Calculated properties

According to rSCAN, ScSe (scandium monoselenide) [P-6m2] has a density of states within about 0.2 eV of the Fermi level of 1.379 states/eV per atom, a mean Fermi velocity of 2.293 10⁵ m/s, a Drude plasma energy (mean over directions) of 3.688 eV, a Drude plasma energy (in the basal plane) of 3.829 eV, a Drude plasma energy (along c) of 3.386 eV and a resistivity times mean free path, ρλ (mean over directions) of 10.56 10⁻¹⁶ Ω m².

In experiments on Sc3AlN (cubic, Pm-3m), the Young's modulus is 249 GPa. According to GGA-PBEsol, Sc3AlN [Cmmm] has a density of states within about 0.2 eV of the Fermi level of 0.552 states/eV per atom, a shear modulus (Hill average) of 74.61 GPa, a Young's modulus (Hill average) of 181.3 GPa, a Poisson's ratio (Hill average) of 0.215, a longitudinal speed of sound in a polycrystal of 7.706 km/s and a transverse speed of sound in a polycrystal of 4.643 km/s.